First-principles data

compound	theory	remark	hop frequency per pathway along the bottom of the step at 25 °C [s⁻¹]	hop frequency per pathway along the bottom of the step at 100 °C [s⁻¹]	hop frequency per pathway along the bottom of the step at 250 °C [s⁻¹]	hop frequency per pathway along the bottom of the step at 400 °C [s⁻¹]
a single Rh adatom at an A step (with a square microfacet) of Ag(111)	transition-state theory on RPBE with r²SCAN+rVV10's prefactor	the same calculation in r2SCAN+rVV10 missed its lab check on barriers; the adatom is metastable, as it's lower once it enters or rearranges the surface	8600	470000	4.6e+07	5.8e+08